DFT results

* α-cristobalite SiO2(101) with 4.9 single silanols per nm², reaction Y-O-H* + InMe3 → Y-O-InMe2* + CH4 (next cycle's ligand exchange; following O-H* + YCp3 → O-Y(C5H5)2* + CpH and then O-Y(C5H5)2* + H2O → O-Y(C5H5)(OH)* + CpH and then O-Y(C5H5)(OH)* + H2O → O-Y(OH)2* + CpH; the grafted Y is bonded to three O and one OH of the surface), 1.63 nm² cell: transition-state theory on HSE06-D3(BJ)//r2SCAN+rVV10 with a ωB97M-V cluster correction (remark: r2SCAN+rVV10 missed its lab check on barriers; a surface group had already gained or lost an atom, unlike in the equation; the reference surface relaxed to a lower form; the starting fragment isn't quite the equation's) log10 of the reaction rate per free site (s⁻¹) from the gas phase at 1 Torr and 200 °C -1.9, log10 of the reaction rate per free site (s⁻¹) from the gas phase at 1 Torr and 300 °C -1.6, log10 of the reaction rate per free site (s⁻¹) from the gas phase at 1 Torr and 400 °C -1.4, lg(k/s⁻¹) for passage over the barrier from the adsorbed state at 100 °C -5.3, lg(k/s⁻¹) for passage over the barrier from the adsorbed state at 200 °C -1.4, lg(k/s⁻¹) for passage over the barrier from the adsorbed state at 300 °C 1.1